Compound; System; Theory; Remark; Result
splitting of surface-bound C2H4 into 2 surface-bound CH2 fragments on silicon-terminated CoSi2(111); -; harmonic transition-state theory on optB88-vdW//rev-vdW-DF2; "the same calculation in rev-vdW-DF2 missed its lab check on barriers; the barrier may be too low, as DFT didn't follow the whole path"; "200 °C forward rate constant, log10(k/s⁻¹) 6.5; 300 °C forward rate constant, log10(k/s⁻¹) 7.6; 400 °C forward rate constant, log10(k/s⁻¹) 8.4; log10 of the reverse reaction rate per site in s⁻¹ at unit coverages and 300 °C 6.1; log₁₀ of the surface reaction probability per collision from the gas phase at 300 °C -4.3"
amorphous ternary oxide containing indium and zinc in a mole ratio of 1 to 1; "Zn atom (bonded to 4 O; 3.83 Å from the defect) at an O vacancy (charge 0; the missing O was bonded to 3 In and 1 Zn; nearest metals Zn at 1.9 Å, In at 2.1 Å, In at 2.2 Å, In at 2.7 Å and Zn at 3.3 Å)"; HSE06 on r2SCAN geometries; "such values missed their lab check; a learned potential made the glass; the structure isn't a minimum in HSE06; it may ionize in a larger cell"; QCC C_Q for Zn-67 29.3 MHz
gaseous methoxo(methyl)bis(methylcyclopentadienyl)zirconium (Zr(MeCp)2Me(OMe)); "C atom (bonded to H, 2 C and Zr; C-C 1.41 to 1.42 Å, C-Zr 2.56 Å; one of 4 alike), single molecule in vacuum"; r2SCAN on r2SCAN+rVV10 geometries; -; "ground-state Bader charge of C -0.17 e; final-state Bader charge of C, including the core-hole charge -1.27 e; range of initial-state C 1s core-level shifts among like atoms (max − min) 0.15 eV"
bare Cu(111) slab; MoOF4 adsorbed, in-plane cell area 0.88 nm²; r2SCAN+rVV10; -; "shift in the slab cell's dipole moment caused by adsorption (positive end towards vacuum counted as positive) -0.20 e Å; work function change ΔΦ on adsorption 0.43 eV; ΔZPE for adsorption -0.02 eV; harmonic-limit adsorption entropy at 250 °C, 1 bar -158 J/(mol K)"